Computed values

When the gas-phase reaction BH2F → BH2 + F is calculated with PBE0-D3(BJ), the B-F bond distance to the departing ligand in the reactant complex is 1.317 Å, the total WMBO to the leaving ligand is 1.07, the relaxed stretching force constant of the bond being broken is 700 N/m, the Bader fragment charge of the leaving ligand before dissociation is -0.83 e and the unrelaxed electronic dissociation energy is 709 kJ mol⁻¹.